Simulation summary

NaAuI₂ (R-3m, No. 166) | HSE06 | calculated minimum direct band gap 3.79 eV | calculated band gap including spin-orbit coupling 3.10 eV | calculated direct band gap with SOC 3.42 eV
Ac₂CdOsO₈ (P-1, No. 2) | r²SCAN shifted to the HSE06 gap | calculated blueshift of the absorption onset from the bandgap 0.08 eV | photon energy at which the direct absorption coefficient reaches 10 μm⁻¹ 2.16 eV | direct optical absorption coefficient α at λ = 589 nm 6.3 per μm | photovoltaic efficiency limit of a 0.5 μm film from direct optical transitions 24.1 %
Fr₆NiSi₂O₈ (P-1, No. 2) | r²SCAN+U | hole effective mass at 15° from [1−1−1] 16 m₀ | hole effective mass at 12° from [110] 39 m₀
Nb₆IrAl (Pm-3, No. 200) | r²SCAN | N(EF) including spin-orbit coupling 0.78 per eV per atom | SOC-corrected cohesive energy 6.40 eV/atom
LaAgIn₂ (I4/mmm, No. 139) | r²SCAN | occupation n_5d per La atom 2.5 | normalized first moment of the occupied La 5d projected density of states about EF -2.09 eV | occupation n_4f per La atom 0.1 | normalized first moment of the occupied La 4f projected density of states about EF -1.66 eV | occupation n_4d per Ag atom 9.7 | normalized first moment of the occupied Ag 4d projected density of states about EF -5.04 eV
MnPt₅Ag₂ (I4/mmm, No. 139) | r²SCAN | calculated E_gap 0.00 eV
Co₂RhIrSe₈ (P2/m, No. 10) | HSE06 | calculated E_gap 0.00 eV
Sr₃LaB₂₄ (Cmmm, No. 65) | r²SCAN | C44 219 GPa | C55 85.3 GPa | C66 84.8 GPa
TlTcHBr₆ (P1, No. 1) | r²SCAN+rVV10 | absolute local spin moment on Tc including SOC 2.10 μ_B
Fe₂RhPt₆ (C2/m, No. 12) | r²SCAN | E_form -0.20 eV/atom
TiTa6Nb (Amm2) | r²SCAN | calculated band gap including spin-orbit coupling 0.00 eV
Sr₂Pd₃InGe₄ (P-4m2, No. 115) | r²SCAN | occupation n_4d per Pd atom 9.3 | normalized first moment of the occupied Pd 4d projected density of states about EF -3.36 eV | occupation n_5s per In atom 1.1 | normalized first moment of the occupied In 5s projected density of states about EF -6.35 eV | occupation n_5p per In atom 2.1 | normalized first moment of the occupied In 5p projected density of states about EF -3.98 eV
VNiSi (P2₁/m, No. 11) | r²SCAN | magnetic moment per atom 0.00 μB/atom
NaSrYCl₆ (P-31c, No. 163) | r²SCAN+rVV10 | occupation n_4d per Y atom 1.6 | occupation n_3p per Cl atom 5.6 | normalized first moment of the occupied Cl 3p projected density of states about the VBM -1.21 eV
Cs3Ca2At2Br5 (I4/mmm) | r²SCAN+rVV10 | average Bader volume per Cs atom 40.8 Å3 | average Bader volume per Ca atom 13.5 Å3 | average Bader volume per At atom 66.0 Å3 | average Bader volume per Br atom 40.7 Å3
sodium iron phosphate (Pnma, No. 62) | r²SCAN+U | largest local spin moment inside an integration sphere 3.41 μ_B | splitting between spin-up and spin-down bands averaged over the top 1 eV of filled states 0.001 eV | avg. spin splitting (CBM to CBM + 1 eV) 0.007 eV | energy by which the best altermagnetic configuration is favored over the best non-altermagnetic one -0.3 meV per magnetic atom